Simulation summary

compound	space group	system	functional	remark	result
β-Si3N4	-	interstitial C atom, net spin 1 μB at charge +1 and 2 μB at charge 0, in a metastable form at charge 0	DFT (r2SCAN)	-	mass-weighted displacement ΔQ between the charge states (+1/0) 3.51 amu^½ Å; largest displacement of an atom between the charge states (+1/0) 0.56 Å
sapphire (Al2O3)	-	Ga incorporated on the Al sublattice, net spin 0 μB at charge 0 and 1 μB at charge -1	DD-r2SCAN	one charge is never the lowest (negative U)	mass-weighted displacement ΔQ between the charge states (0/-1) 2.45 amu^½ Å; largest displacement of an atom between the charge states (0/-1) 0.20 Å
Si	-	substitutional Pd dopant, net spin 0 μB at charge 0 and 1 μB at charge -1	HISS	the spin is unsure	mass-weighted displacement ΔQ between the charge states (0/-1) 2.88 amu^½ Å; largest displacement of an atom between the charge states (0/-1) 0.17 Å
Ge	-	substitutional Sn dopant neighboring an interstitial H atom, net spin 1 μB at charge 0 and 0 μB at charge -1	DFT (r2SCAN)	one charge is never the lowest (negative U)	mass-weighted displacement ΔQ between the charge states (0/-1) 2.12 amu^½ Å; largest displacement of an atom between the charge states (0/-1) 0.12 Å
alpha-quartz SiO2	-	Pb incorporated on the Si sublattice, net spin 0 μB at charge 0 and 1 μB at charge -1	DD-r2SCAN	-	mass-weighted displacement ΔQ between the charge states (0/-1) 6.27 amu^½ Å; largest displacement of an atom between the charge states (0/-1) 0.65 Å
interstitial H atom in the vicinity of the a-HfO2/a-InGa3Zn2O8 interface	-	3.8 Å into the amorphous HfO2 from interface 2, bonded to 1 O at charge +1, bonded to 3 Hf at charge -1	hybrid DFT (HSE06)	one site in one model; one charge is only metastable; includes a wider rearrangement of the stack; this method missed its lab check; includes rebonding	mass-weighted displacement ΔQ between the charge states (+1/-1) 18.3 amu^½ Å
an O vacancy near the interface of HfO2/SiO2 on Si(001)	-	4.5 Å into the amorphous HfO2 from interface 2, the first interface of SiO2 with HfO2, at a site bonded to 3 Hf	hybrid DFT (HSE06)	one site in one model; a metastable level; the glass itself may hold the carrier; a nearby site is lower; a lower state of another sort isn't counted; not converged with the cell's size; this method missed its lab check; includes rebonding	mass-weighted displacement ΔQ between the charge states (+1/0) 18.6 amu^½ Å
o-HfO2	Pca21, #29	Ta incorporated on the Hf sublattice, net spin 0 μB at charge +1 and 1 μB at charge 0	HISS	-	mass-weighted displacement ΔQ between the charge states (+1/0) 1.61 amu^½ Å; largest displacement of an atom between the charge states (+1/0) 0.11 Å
ZnGaInO4	P2/m, #10	Au incorporated on the Ga sublattice, with its cations ordered, net spin 1 μB at charge +1 and 0 μB at charge 0	HISS	-	mass-weighted displacement ΔQ between the charge states (+1/0) 2.78 amu^½ Å; largest displacement of an atom between the charge states (+1/0) 0.16 Å
zinc-blende SiGe	-	Fe incorporated on the Si sublattice, an ordered alloy, net spin 5 μB at charge -1 and 4 μB at charge -2	DFT (r2SCAN)	one charge would lose its carrier to a band	mass-weighted displacement ΔQ between the charge states (-1/-2) 0.88 amu^½ Å; largest displacement of an atom between the charge states (-1/-2) 0.04 Å
an N vacancy near the interface of Si3N4 on the polar faces of GaN	-	1.4 Å into the GaN from interface 1, the Ga face, (0001), of GaN against Si3N4, at a site bonded to 4 Ga	hybrid DFT (HSE06)	one site in one model; this method missed its lab check	mass-weighted displacement ΔQ between the charge states (+3/+1) 7.9 amu^½ Å
4H-SiC	P63mc	Mg on Si's site next to a vacancy of C, on the hexagonal site of Si and the quasi-cubic site of C, net spin 1 μB at charge +1 and 0 μB at charge 0	DFT (r2SCAN)	-	mass-weighted displacement ΔQ between the charge states (+1/0) 0.75 amu^½ Å; largest displacement of an atom between the charge states (+1/0) 0.07 Å
c-In2O3	-	Fe incorporated on the In sublattice, on the In site with 6 O neighbours at a mean 2.19 Å, net spin 4 μB at charge +1 and 5 μB at charge 0	DFT (r2SCAN)	-	mass-weighted displacement ΔQ between the charge states (+1/0) 2.10 amu^½ Å; largest displacement of an atom between the charge states (+1/0) 0.16 Å
AlN	-	Sn incorporated on the Al sublattice, net spin 0 μB at charge +1 and 1 μB at charge 0	hybrid DFT (HSE06)	one charge is never the lowest (negative U)	mass-weighted displacement ΔQ between the charge states (+1/0) 2.33 amu^½ Å; largest displacement of an atom between the charge states (+1/0) 0.18 Å
HfSiO4	I41/amd	vacancy of Hf, net spin 2 μB at charge +2 and 1 μB at charge +1, in a metastable form at charge +1	hybrid DFT (HSE06)	-	mass-weighted displacement ΔQ between the charge states (+2/+1) 2.62 amu^½ Å; largest displacement of an atom between the charge states (+2/+1) 0.15 Å
GaN	-	Sc incorporated on the Ga sublattice neighboring a Ga vacancy, net spin 2 μB at charge -1 and 1 μB at charge -2	hybrid DFT (HSE06)	-	mass-weighted displacement ΔQ between the charge states (-1/-2) 1.72 amu^½ Å; largest displacement of an atom between the charge states (-1/-2) 0.10 Å